{"compound": "monoclinic ordered NiGe0.5Si0.5", "space_group": "P21/m", "system": "(001) biaxial strain, ε = -2%", "method": "PET-OMAD-S (machine-learned potential)", "volume [Å³/atom]": 12}
{"compound": "TiW2", "space_group": "P63/mmc", "method": "BEEF-vdW", "volume [Å³/atom]": 17}
{"compound": "orthorhombic Ge2Ni", "space_group": "Cmce", "system": "(010) biaxial strain, ε = +2%", "method": "r²SCAN", "volume [Å³/atom]": 15}
{"compound": "tetragonal Ir2P2Y", "space_group": "P4/nmm", "method": "HSE", "remark": "doubtful: it includes the strain energy of another functional's geometry", "energy of formation [eV/atom]": -1.2}
{"compound": "C18H4F4N4Te4", "space_group": "P-1", "method": "r2SCAN+D4", "volume [Å³/atom]": 14}
{"compound": "tetragonal As2Ba2Ca2O", "space_group": "I4/mmm", "method": "DFT-LDA", "mean electron mass [m_e]": 0.16}
{"compound": "Cd3SiO", "space_group": "Imma", "method": "r²SCAN", "volume [Å³/atom]": 19}
{"compound": "rhombohedral As4STe2", "space_group": "R-3m", "method": "r2SCAN+D3(BJ)", "elastic constant C44 [GPa]": 22.70, "Poisson's ratio (Hill average)": 0.228}